Simulation summary

Calculations on [Sn(NH2OH)2(H2O)2]²⁺(aq) (distorted seesaw, singlet, ligand bound by 2 O on N, protonated at amine N ×2; ligand, in any protonation state: hydroxylamine) with ωB97M-V/SMD//B3LYP-D4 with no outer waters yield a HOMO energy of -9.987 eV, a LUMO energy (may be a diffuse state) of 0.457 eV, a continuum solvation energy of -869.4 kJ/mol and a dipole moment (about the center of mass) of 9.47 D.